Computed values

Within r²SCAN+rVV10, Sr2AgSb (Fm-3m) is found to have a formation energy from the elements of -0.8 eV/atom.

CsRbSn2Cl6 (C2/c) was studied in r²SCAN+rVV10, where its formation energy from the elements equals -1.6 eV/atom.

Within r²SCAN+rVV10, NaCa2YBr8 (P2/m) is found to have a formation energy from the elements of -2.1 eV/atom.

Within r²SCAN+rVV10, C12H12AlCl2N (P21) is found to have a formation energy from the elements of -0.2 eV/atom.

Within r²SCAN+rVV10, K3Tm3NpS8 (R-3m) is found to have a formation energy from the elements of -2.1 eV/atom.

Sr2Pd6ZnB (R-3m) was studied in r²SCAN, where its formation energy from the elements equals -0.6 eV/atom.

Within r²SCAN, Fe5Pt6Cu (Cmmm) is found to have a formation energy from the elements of -0.3 eV/atom.

CsGdHgTe3 (Cmcm) was studied in r²SCAN+rVV10, where its formation energy from the elements equals -1.2 eV/atom.

Within r²SCAN, Sc5Ga3Al (P63/mcm) is found to have a formation energy from the elements of -0.6 eV/atom.

Within r²SCAN, KPbRhO4 (Imma) is found to have a formation energy from the elements of -1.2 eV/atom.

Nd3EuO4Cl4 (Pmm2) was studied in r²SCAN, where its formation energy from the elements equals -3.3 eV/atom.

Co2RuIr2 (P-3m1) was studied in r²SCAN, where its formation energy from the elements equals 0.0 eV/atom.

Within r²SCAN, SrMg3Ga2 (Immm) is found to have a formation energy from the elements of -0.3 eV/atom.

GdHICl (P63mc) was studied in r²SCAN+rVV10, where its formation energy from the elements equals -1.7 eV/atom.

SrUMoO6 (C2/c) was studied in r²SCAN+U, where its formation energy from the elements equals -2.9 eV/atom.

Within r²SCAN, Ba4ZnPu3O12 (P-1) is found to have a formation energy from the elements of -3.0 eV/atom.

Within r²SCAN+rVV10, Sr2CaAsN (P4/mmm) is found to have a formation energy from the elements of -1.2 eV/atom.

Zn2In3 (P63/mmc) was studied in r²SCAN, where its formation energy from the elements equals 0.0 eV/atom.

Within r²SCAN+rVV10, BaHgNpBr6 (P312) is found to have a formation energy from the elements of -1.6 eV/atom.

Fr2LiGdI6 (Fm-3m) was studied in r²SCAN+rVV10, where its formation energy from the elements equals -1.6 eV/atom.

Within r²SCAN+rVV10, SbNH3F6 (C2/c) is found to have a formation energy from the elements of -1.8 eV/atom.

Sc2ZrPt9 (P4/mmm) was studied in r²SCAN, where its formation energy from the elements equals -1.1 eV/atom.

La2Pt4AgSn3 (P-4m2) was studied in r²SCAN, where its formation energy from the elements equals -0.9 eV/atom.

Within r²SCAN, Ti4FeCo (Cmmm) is found to have a formation energy from the elements of -0.2 eV/atom.

AgNbTe2 (Cm) was studied in r²SCAN+rVV10, where its formation energy from the elements equals -0.3 eV/atom.

Within r²SCAN+rVV10, C8H18N3S3V (P21) is found to have a formation energy from the elements of -0.2 eV/atom.

Ti6Fe5Ni (Cmmm) was studied in r²SCAN, where its formation energy from the elements equals -0.2 eV/atom.

KPaPuS4 (Imma) was studied in r²SCAN+rVV10, where its formation energy from the elements equals -1.9 eV/atom.

PbBi2NpO8 (Cmmm) was studied in r²SCAN, where its formation energy from the elements equals -1.7 eV/atom.

Within r²SCAN, Ni3Ge (Fm-3m) is found to have a formation energy from the elements of -0.2 eV/atom. In the lab, Ni3Ge (Pm-3m) shows a formation enthalpy of -117 kJ/mol.

NaTlF4 (P4/mmm) was studied in r²SCAN, where its formation energy from the elements equals -2.4 eV/atom.

Within r²SCAN, Rb2PaF6 (P42/mnm) is found to have a formation energy from the elements of -3.7 eV/atom.